Q: What does SOGGA give for ZnPdAu2 (P4/mmm) (remark: without LO-TO splitting)?
A: The highest phonon wavenumber at q = 0 (without LO–TO splitting) is 196 cm^-1.

Task: estimate the PET-OMAD-S (machine-learned potential) result for SnGeSi2O8 (C2/m).
Answer: B0 247 GPa

Q: What does PET-OMAD-S (machine-learned potential) give for GaIn4Sb5 (Imm2) (biaxially strained by -2.4% in the (001) plane)?
A: The V/N is 33 Å³ per atom.

Task: estimate the GGA-PBEsol result for CoZr2Si2 (C2/m) (-0.8% strain applied along the [010] axis).
Answer: V/N 16 Å³ per atom

Q: What does PET-OMat-S (machine-learned potential) give for Zn2Zr3Hf5Mg2 (Imm2)?
A: The transverse wave speed cT in a polycrystalline solid is 1.944 km/s and the Debye temperature ΘD from the average sound velocity is 232.3 K.

Task: estimate the HSE result for PdLa2Mg2 (I4/mmm) (biaxially strained by +1.5% in the (001) plane).
Answer: E_strained − E_unstrained 2.286 meV per atom and avg. in-plane stress (+ = tension) 0.804 GPa

Q: What does r²SCAN give for Nb2Ti2CN3 (Imm2)?
A: The electron-phonon coupling constant λ is 1.195 and the electron mean free path (EMFP) at 300 K is 2.363 nm.

Task: estimate the GGA-PBEsol result for AlIn5P4Sb2 (P3m1).
Answer: formation energy from the elements -0.1 eV per atom

Q: What does TASK give for Ga3AlBa4O10 (Fmm2) (remark: doubtful)?
A: The hole effective mass (harmonic mean over directions) is 1.986 m_0.

Q: What does r2SCAN+D3(BJ) give for rhombohedral NbKO3 (R3m) (biaxially strained by -1% in the (11-20) plane)?
A: The static dielectric constant ε0 is 56.
When unstrained NbKO3 (Amm2) is measured, the static permittivity is 700 (293 K, approximate value).

Q: What does GGA-PBEsol give for Ta2AlScO8 (Imm2)?
A: The hole effective mass (harmonic mean over directions) is 2.059 m_0, the shear modulus (VRH average) is 106.1 GPa, the Hill Young's modulus EH is 273.7 GPa, the polycrystalline Poisson's ratio ν (Hill average) is 0.289 and the longitudinal sound velocity vl (polycrystalline) is 7.132 km/s.

Q: What does HSE give for Cd5ZnS4Se2 (Cm)?
A: The calculated lowest direct bandgap is 1.943 eV.